First-principles data

Compound, Space group, System, Functional, D(E) averaged from about 0.4 eV below to about 0.4 eV above EF [states/eV per atom], DOS spin polarization near EF [%], Total spin magnetic moment of the cell [μ_B], Largest atomic spin magnetic moment [μ_B]
CrRh2Se4, P-1, "neutral V_Se (4-fold site), 28-atom supercell", r²SCAN+rVV10, 0.379, -6.17, 0.469, 3.446